SiO2 on Si(001) (model 3), Si atom (bonded to 1 P at 2.30 Å and 3 Si at 2.36 to 2.41 Å; bonded to the added P; 2.1 Å into the Si from the interface) at a Si dangling bond (backed by three Si, a centre of the Pb family) with P in place of the Si (charge 0; 0.8 Å into the Si from the interface) in a stack by HSE06 ΔSCF (remark: atoms' shifts narrowly missed their lab check; one small model of the interface; the frozen core made Si's shifts 12% too large in test molecules) => Si 2p core-level shift relative to the same atom in the defect-free structure 0.37 eV
the gas-phase dissociation MoBr3 → MoBr2 + Br by B2GP-PLYP-D3(BJ)//ωB97X-D3(BJ) (remark: not checked against measurements) => 0 K bond dissociation energy 3.42 eV